| formula | system | functional | remark | total energy referenced to the bulk P42/mnm rutile phase and isolated NH$_3$ molecules (T = 0 K) [meV per cation] | E$_{rel}$ of the parent bulk (ref. bulk rutile, P42/mnm) [meV per cation] |
|---|---|---|---|---|---|
| a free-standing (001) film of 6 cation layers cut from brookite (Pbca) TiO2 | indexed on a 9.2 × 5.4 × 5.1 Å cell, with 1 NH3 taken up on each face per 50 Å² cell | PBEsol on r2SCAN+rVV10 geometries | not checked against measurements; these methods wrongly put other TiO2 phases below rutile | 144.1 | -41.9 |